First-principles data

crystal	symmetry	functional	modulus of rigidity [GPa]	E [GPa]	measured
Bi2 Pd2 Sr1	No. 11	r²SCAN	16	44	-
hexagonal BaTiO₃	No. 194	r²SCAN	85	216	BaTiO3 (P4mm): shear modulus = 37 GPa (298 K), Young's modulus = 118 GPa (298 K, commercial ceramic)
RbBS2	R-3c	r²SCAN	6	15	-
MnNiSb2	P-3m1	r²SCAN	41	104	-
Bi1 Ni1 Te1	No. 31	r2SCAN+rVV10	38	100	-
Ca2 Hg1 Tl1	No. 225	r²SCAN	21	53	-
1T-HfS₂	No. 164	r2SCAN+D4	24	59	-
K2 S2 Te1 Ti1	No. 63	r2SCAN+rVV10	15	38	-
Bi4 Sb3 Te1	No. 6	r2SCAN+rVV10	15	39	-
Sc2Rh3Ge5	C2/c	PBEsol	46	126	-
As2 Mn1 O6	No. 162	r²SCAN	75	194	-
chalcopyrite ZnSnP₂	No. 122	r2SCAN+rVV10	44	110	-